formula, space group, case, functional, remark, result
LuAu3, #59, -, RPBE, −1.04 eV on another face, ΔE_ads(OH) at the RPBE level -0.53 eV
BaCu4As3(102) surface, #123, -, RPBE, -, ΔE_ads(OH) at the RPBE level -0.30 eV; ΔE_ads(OOH) at the RPBE level 2.85 eV; RPBE adsorption energy difference (OH minus OOH) -3.153 eV
CaNi2Ge2, I4/mmm, (103) surface, RPBE, -, ΔE_ads(OH) at the RPBE level -0.77 eV; Cl adsorption energy (RPBE) -1.51 eV; RPBE adsorption energy difference ΔE_Cl − ΔE_OH -0.741 eV
ScBr (scandium monobromide), #166, (0001) surface, RPBE, -, ΔE_ads(OH) at the RPBE level -0.97 eV
La2Ir2Cu(112) surface, #71, slab: large, RPBE, -, ΔE_ads(OH) at the RPBE level -1.56 eV; ΔE_ads(OOH) at the RPBE level 1.67 eV; RPBE adsorption energy difference (OH minus OOH) -3.231 eV
LaY7O12, #15, slab: large, RPBE, -, ΔE_ads(OH) at the RPBE level 0.67 eV
LuNi2Ge2(103) surface, #139, -, RPBE, -, ΔE_ads(OH) at the RPBE level -0.66 eV; Cl adsorption energy (RPBE) -1.21 eV; RPBE adsorption energy difference ΔE_Cl − ΔE_OH -0.546 eV
LaIr4Ge6, #121, -, RPBE, −0.33 eV on another face, ΔE_ads(OH) at the RPBE level -0.89 eV
Nb4GaC2(130) surface, #63, slab: large, RPBE, -, ΔE_ads(OH) at the RPBE level -1.60 eV
MnP-type iridium monosilicide(011) surface, #62, -, RPBE, -, ΔE_ads(OH) at the RPBE level -0.99 eV
PdAsSe, P213, "(100) surface, slab: large", RPBE, -, ΔE_ads(OH) at the RPBE level 0.37 eV
stannite Cu2ZnGeSe4, I-42m, (001) surface, RPBE, relaxed again to a volume 9% larger than its try's, ΔE_ads(OH) at the RPBE level 1.25 eV; ΔE_ads(OOH) at the RPBE level 4.32 eV; RPBE adsorption energy difference (OH minus OOH) -3.063 eV